Computed values

formula  symmetry  system  method  remark  E$_{surf}$ [J/m^2]
Ge$_3$C(010) surface  Imm2  11.8 Å film  DFT-r2SCAN  -  0.10
ZnAl(100) surface  P4/nmm  12.7 Å film  HISS  doubtful: it includes the strain energy of another functional's geometry  1.00
B19 WIr(110) surface  Pmma  3.5 Å film  DFT-HSE06  doubtful: it includes the strain energy of another functional's geometry  3.46
ScIrGa  Pnma  (001) surface, 3.7 Å film  DFT-HSE06  doubtful: it includes the strain energy of another functional's geometry  1.59
TaGe(001) surface  P2$_1$3  7.6 Å film  DFT-PBEsol  -  2.14
MoPt$_5$(010) surface  Cmmm  17.7 Å film  EAM (force field)  -  2.12
HfNiSi$_3$(100) surface  Cmmm  7.7 Å film  vdW-DF2  doubtful: it includes the strain energy of another functional's geometry  0.84
Hf$_4$NiGe$_4$(110) surface  C2/m  10.4 Å film  DFT-PBEsol  -  2.25
Ba$_2$PdSn$_6$(10$\bar{1}$0) surface  P$\bar{3}$m1  17.8 Å film  PET-OMAD-S (machine-learned potential)  -  0.36
CuIn$_6$Sb$_2$(10$\bar{1}$0) surface  P$\bar{6}$2m  13.6 Å film  DFT-r2SCAN  -  0.28
La$_2$Ni$_2$Ag(101) surface  P4/mbm  6.8 Å film  DFT-PBEsol  -  1.19
HfNi$_6$Ge$_6$(10$\bar{1}$1) surface  P6/mmm  7.6 Å film  vdW-DF-cx  doubtful: it includes the strain energy of another functional's geometry  1.63
Ti2WCu4Al  P21/m  (010) surface, 8.3 Å film  DFT-HSE06  doubtful: it includes the strain energy of another functional's geometry  1.99
Nb2Co3Ge  P63/mmc  (10-10) surface, 12.6 Å film  PET-OMat-S (machine-learned potential)  -  2.47
ScHfN(11$\bar{2}$0) surface  P3m1  4.8 Å film  PET-MAD-S 1.6 (machine-learned potential)  -  2.04
Sc3Ga2N5  Immm  (010) surface, 4.4 Å film  DFT-PBEsol  -  0.99